Computed values

We ran r2SCAN+rVV10 on the reaction GeH4 → GeH3* + H* (with the H going to the surface's O, opening one of the surface's Si-O bonds) on methyl-terminated amorphous SiO2 with residual OH (2.8 Si-CH3 and 1.4 OH per nm²), a model of SiOCH (1.45 nm² of surface per supercell) (remark: one patch of a glass that a learned potential made; the slab may have a lower form) and found that its H–O separation at the saddle point for the bond that forms is 1.01 Å, its Ge–Si separation at the saddle point for the bond that forms is 2.83 Å, its Ge–H separation at the saddle point for the bond that breaks is 2.17 Å, its O–Si separation at the saddle point for the bond that breaks is 1.92 Å and its lower limit on the imaginary-mode wavenumber at the TS is 230 cm⁻¹.